NaAlS2 (P3m1) by SevenNet-l3i5 (machine-learned potential) → average volume per atom 24.2 Å³/atom